Computed values

With DFT (r2SCAN), we obtain for Y3Mg3AuAl2 in P-62m, #189 an unscreened free-carrier plasma energy ħω_p of 3.02 eV, a minimum Drude plasma frequency over polarization directions of 1.88 eV, a lowest plasmon energy of 12.18 eV, a −Re(ε)/Im(ε) at a wavelength of 633 nm of 0.38, a solar absorptance of an opaque sample of 39 % and a luminous transmittance of a 10 nm thick film of 26 %.